orthorhombic CaMg3Cu (space group #65) | r2SCAN | density 2.57 g/cm³ | energy above competing phases 27 meV/atom | cohesive energy 2.32 eV/atom | states at Fermi level 0.45 per eV per atom
cubic CsScO2 (111) surface (space group #227) | r2SCAN (remark: perhaps lowered by a distortion) | surface energy 0.72 J/m2
monoclinic ordered IrSb0.125As2.875 (100) surface (space group #6) | r2SCAN (remark: may be polar) | surface energy 1.26 J/m2
orthorhombic CaRh2O4 (space group #62), neutral oxygen monovacancy (VO), in the oxygen-rich limit | r2SCAN | formation energy 3.29 eV